First-principles data

Task: estimate the HSE06 result for the (1 1 1) facet of Ni8N (Fm-3m, #225) (film thickness 16.4 Å).
Answer: magnetic moment per atom 0.65 μB per atom

Task: estimate the v2-sregTM result for LiSmTe2 (R-3m).
Answer: magnetic moment per atom 1.27 μB per atom

Q: What does HSE06 give for the (0 0 1) facet of FeCoNi3 (Cmcm, #63) (film thickness 3.5 Å) (remark: doubtful: the cells may be in different spin or electronic states, so their differences needn't come from the stated change)?
A: The magnetic moment per atom is 1.60 μB per atom.

Q: What does HSE06 give for the (100) surface of EuNiGe3 (I4mm) (4.3 Å film)?
A: The magnetic moment per atom is 1.53 μB per atom.

Q: What does PBEsol give for Mn2AlGaGe2 (Imma, #74)?
A: The magnetic moment per atom is 0.55 μB per atom.

Task: estimate the r2SCAN+rVV10 result for the (1 0 0) facet of FeTi2Si2 (P4/mbm, #127) (film thickness 12.0 Å) (remark: doubtful).
Answer: magnetic moment per atom 0.32 μB per atom

Q: What does r²SCAN give for a (001) film of Ir6NiGa5 (about 13 Å thick ({110} on the underlying cubic axes), with Al for the outermost Ga)?
A: The magnetic moment per atom is 0.16 μB per atom.

Task: estimate the PBEsol result for the (1 0 0) facet of Pu2Pd2In (P4/mbm, #127) (film thickness 3.7 Å) (remark: not the ground state).
Answer: magnetic moment per atom 2.33 μB per atom